Simulation summary

C-substituted AlAs (F-43m, As-site dopant fraction 6.25%, dopant concentration 1.4×10²¹ cm⁻³), r2SCAN cell size and shape kept as before doping, periodically spaced neutral dopants, local point group -43m; DFT-r2SCAN (remark: not checked against measurements); average distance from C to its nearest neighbors: 2.025 Å; shift of C away from its nominal lattice site: 0.00 Å; mean undoped-host bond length at the substitution site: 2.459 Å